First-principles data

crystal	symmetry	theory	me* [mₑ]
RbY2InSe4	P-6m2	r2SCAN+rVV10	0.75
Gd2GeAt2	P-3m1	r2SCAN+rVV10	0.38
C14H13NO3S	P-1	r2SCAN+rVV10	4.80
C6H5BF2O2	P2_1/c	r2SCAN+rVV10	3.50
HfNbO4	I4_1md	r2SCAN meta-GGA	1.70
Ga2TeS2	Cc	r2SCAN+rVV10	0.31
CsRbCdPb	P2_1/m	r2SCAN meta-GGA	0.61
C9H6O4	P2_1/c	r2SCAN+rVV10	8.20
UMo2O8	Pban	r2SCAN+U	4.20
Rb2ZnTiS4	Fddd	r2SCAN+rVV10	2.40
RbIO3	R3m	r2SCAN meta-GGA	0.59
Ba2CuO2F2	I4/mmm	r2SCAN meta-GGA	0.97
Ag3Bi3SnS8	R-3m	r2SCAN meta-GGA	0.64
RbHg2O2	P-1	r2SCAN meta-GGA	0.85
CoHC5O4	C2/m	r2SCAN meta-GGA	1.50
Tl3OI	P6_3/mmc	r2SCAN+rVV10	0.29
Li3MnTi2Se6	P-1	r2SCAN meta-GGA	1.60
Na3Ca2RuO6	C2/m	r2SCAN meta-GGA	13.00
RbHgICl2	Pmmn	r2SCAN+rVV10	0.60
AgFeCl3	C2/m	r2SCAN+U+rVV10	2.70
Na4Y3NpS8	R-3m	r2SCAN meta-GGA	0.52
6H hexagonal perovskite CsNiF3	-	r2SCAN+U	6.20
TlCuAsBr6	C2	r2SCAN+rVV10	5.00
C9H9CrNO7	Cc	r2SCAN+rVV10	4.20
CuScS2	C2/m	r2SCAN meta-GGA	1.00
Ca2MgSb2	P2_1/c	r2SCAN+rVV10	0.53
C10H28Cl2N2O2S2	P-1	r2SCAN+rVV10	2.00
C14H19NO4	P-1	r2SCAN+rVV10	5.20
La3Ge6N11	P4bm	r2SCAN meta-GGA	1.50
K2Cr3Cl2F6	P21/c	r2SCAN+U	5.30
MnTiO3	C2/m	r2SCAN+U	2.30
Na3As	Fm-3m	r2SCAN meta-GGA	0.10